Calculated properties

## monoclinic HfO2 (space group P21/c), W on Hf's site next to interstitial H, in its lowest form at each charge
DD-r2SCAN results
remark: the supercell may bias an open shell's anisotropy; not checked against measurements
minimum eigenvalue of the elastic dipole tensor P(q = +1), electron chemical potential at the VBM (positive for a defect that expands the host): -4.5 eV
P2 (principal elastic dipole components ordered P1 ≤ P2 ≤ P3, positive = expansive), q = +1, EF = E_VBM: -2.7 eV
maximum eigenvalue of the elastic dipole tensor Pij for q = +1 and EF = E_VBM (positive = expansive): 0.9 eV